Simulation summary

compound; space group; functional; remark; enthalpy of formation [eV atom⁻¹]
Pt2RhSc; P4/mmm; RPA@r2SCAN; -; -0.95
Nb3V2Ge; Cmmm; OFR2; doubtful: it includes the strain energy of another functional's geometry; -0.14
AuTaHf2; P4/mmm; GGA-PBEsol; -; -0.26
ordered PbS0.75Te0.25; Amm2; LDA; doubtful; -0.54
Cs4Na3LiSe4; I-42m; PET-OMAD-S+D3(BJ) (machine-learned potential); -; -1.20
Pt3Cu2; P-3m1; SevenNet-l3i5 (machine-learned potential); -; -0.13
TaPt2Al; P4/mmm; GGA-PBEsol; -; -0.81
IrCo3Sb4TeSe3; R3; vdW-DF; doubtful: it includes the strain energy of another functional's geometry; -0.03